Calculated properties

At the r²SCANh level, BaSrMgB2S6 (Cm) shows a theoretical bandgap energy of 2.6 eV.